Calculated properties

| compound | case | functional | remark | (+4/+3) charge transition level above the VBM of orthorhombic Hf0.5Zr0.5O2 [eV] |
|---|---|---|---|---|
| O vacancy with added N near the interface of orthorhombic Hf0.5Zr0.5O2(100) on amorphous SiO2 | 0.3 Å beyond interface 1, inside orthorhombic Hf0.5Zr0.5O2 | hybrid DFT (HSE06) | one site in one model; the passivant doesn't stay bonded at the defect; includes a wider rearrangement of the stack; this method missed its lab check | 1.65 |